Simulation summary

LC-ωPBE-D3(BJ)/SMD//B3LYP-D4 gives H3PO4-induced splitting of Sc(OH)F(H2O)-OSc(OH)2(H2O) (Sc2O3 model cluster) at its Sc–O bond under aqueous conditions (3 further explicit waters, etchant at 1 mol/L, a path on which the metal first binds the new group) (remark: this method missed its lab check; the change with temperature is unreliable; rough, as its top isn't a saddle; the metal has fewer neighbors than in many solids, so may react far more easily than its film; the metal may hold too few waters; ωB97M-V's barriers on metals are below measured ones; forms with a further bridge, which can be much lower, were left out) a log10 of the Eyring rate per bond in s⁻¹ (80 °C, 1 mol/L of etchant) of 8.9 and a log10 of the Eyring rate per bond in s⁻¹ (160 °C, 1 mol/L of etchant) of 9.8.